Calculated properties

4H-CSi, N at an interstitial site (Nᵢ), 4H polytype, charge +1, on the C site with 4 Si at 1.88 to 1.90 Å, atom: C with 1 N at 1.33 Å and 2 Si at 1.83 Å, 1.3 Å from the defect by r²SCAN → ground-state Bader charge of C -0.57 e
amorphous In-Ga-Zn-O (In:Ga:Zn = 5:1:6), Zn atom (bonded to 4 O; 2.64 Å from the defect) at an O vacancy (charge 0; the missing O was bonded to 2 In and 2 Zn; nearest metals In at 1.4 Å, Zn at 2.2 Å, Zn at 2.6 Å, Zn at 2.6 Å and In at 2.7 Å) by HSE06 on r2SCAN geometries (remark: such values missed their lab check; a learned potential made the glass) → ⁶⁷Zn quadrupolar coupling constant C_Q 20.2 MHz
hydrogenated a-SiC containing 42 atom % H (Si₄₀C₄₄H₆₀ supercell), one Xe atom, most stable site in a single supercell, center 2.2 Å from the nearest unperturbed host atom, shortest guest–host distance d(Xe–H) = 2.53 Å, static by r2SCAN+rVV10 (remark: the glass is a bond-switching model) → highest harmonic frequency of the guest (host atoms fixed) 130 1/cm, 2nd highest harmonic frequency from the guest-only partial Hessian 80 1/cm, 3rd highest harmonic frequency of the guest (host atoms fixed) 70 1/cm
wurtzite AlN alloyed with Sc at 50% of the cation sites, (0001) film, +2% biaxial strain, one Al₂₄Sc₂₄N₄₈ SQS by r2SCAN+rVV10 → density 3.502 g/cc, effective polar phonon frequency (⊥ c) 577 1/cm, c-axis effective polar phonon wavenumber 347 1/cm
diamond cubic Si, Au–vacancy pair (Au_Si–V_Si), charge -1, atom: Au with 6 Si at 2.65 to 2.66 Å, part of the defect by HSE06 ΔSCF on r2SCAN geometries (remark: such values missed their lab check, which had only other elements; the reference defect: the ground state's spin is unsure; one k-point can split like atoms by about 0.3 eV; the frozen core may make Au's shifts too large) → ΔE_B(Au 4f) relative to Au_Si (q = -1) 0.53 eV
(3 NH₂ + 1 NH₃) per 4 top Al atoms on AlN(0001), reaction Mo(PhEt)2 → Mo(PhEt)* + PhEt (Mo(PhEt)2 = bis(ethylbenzene)molybdenum), lateral cell area: 1.00 nm² by rev-vdW-DF2//r2SCAN+rVV10 (remark: not checked against measurements; a structure isn't fully relaxed; the polar slab has an unscreened field) → net reaction energy with reactants and products at infinite separation 1.03 eV
amorphous HfO₂ surface with an OH density of 6.7 nm⁻², reaction Hf(NMe2)4 → HfC8H24N4(H)* (in which the surface's O-H bond parts, with what it took from the surface in brackets; Hf(NMe2)4 = tetrakis(dimethylamido)hafnium) at a full inhibitor layer of aniline (bound by aniline + OH* → C6H6N* + H2O; 4.2 per nm²), less one molecule per cell,, cell footprint 1.19 nm², gas pressure set to 10 Pa by transition-state theory on ωB97M-V//r2SCAN+rVV10 (remark: not checked against measurements; from a constrained structure, not a true saddle; one patch of a glass that a learned potential made; the product can fall back, so it assumes a further step that takes 1 s; with estimated vibrations) → lg(r_net / s⁻¹) per site, competing pathways excluded, T = 150 °C -5.7, lg(r_net / s⁻¹) per site, competing pathways excluded, T = 250 °C -8.6, lg(r_net / s⁻¹) per site, competing pathways excluded, T = 350 °C -10.6
Tc–In pair (neutral atoms, isolated), energies in the center-of-mass system, classical scattering by the repulsive branch of the lowest state identified by scalar-relativistic ωB97M-V (remark: not checked against measurements) → elastic momentum-transfer cross section Q_m at 100 eV 5.22 Å², elastic momentum-transfer cross section Q_m at 300 eV 3.29 Å², elastic momentum-transfer cross section Q_m at 1000 eV 1.85 Å², elastic momentum-transfer cross section Q_m at 3000 eV 1.02 Å²